r²SCAN+rVV10 run on polar orthorhombic (Pca21) Hf0.25Zr0.75O2 with Ca on 3.12% of the cation sites and compensating vacancies on 1.56% of the O sites, stress-free, one quasi-random Zr24Hf7CaO63 cell, single domain, axis 1 the long one and 3 along the polarization as counted from fluorite (remark: not checked against measurements) finished: piezoelectric tensor element e33 = -1.46 C m⁻², piezoelectric tensor element e31 = -1.33 C m⁻², piezoelectric tensor element e32 = -1.75 C m⁻², piezoelectric tensor element e15 = -0.20 C m⁻², piezoelectric tensor element e24 = 0.67 C m⁻²